HSE06 ΔSCF on r²SCAN+rVV10 geometries gives a surface Hf atom (bonded to 6 O, and to C of the adsorbate; 1.6 Å below the adsorbate-free surface's top heavy atom) beside intact adsorbed (2,4-dimethylpentadienyl)(ethylcyclopentadienyl)ruthenium on hydroxylated monoclinic HfO2(-111), with 2.3 terminal OH and 2.3 bridging OH per nm² (coverage 0.76 per nm²) (remark: its lab check passed, but had no case like this; its calibration, in a metal, may not carry over; less sure for a transition metal in a compound) a Hf 4f7/2 core-level binding energy (CLBE, from the surface's pre-adsorption vacuum level, aligned to one measured peak) of 21.53 eV.